{"formula": "monoclinic ZrO2", "sg": "P21/c", "case": "Ti on Zr's site next to a vacancy of O, charge -1, spin 1/2, on the O site with 3 Zr at a mean 2.09 Å, about C1 symmetry, nucleus: O with 3 Zr at 2.11 to 2.22 Å and 1 Ti at 2.22 Å, 2.22 Å from the atom with the most spin", "xc": "DFT-HSE06", "principal ¹⁷O hyperfine value (smallest in size) [MHz]": 1.01, "principal ¹⁷O hyperfine value (middle in size) [MHz]": 2.23, "principal ¹⁷O hyperfine value (largest in size) [MHz]": -5.02, "core-polarization part of the isotropic ¹⁷O hyperfine coupling [MHz]": 0.45}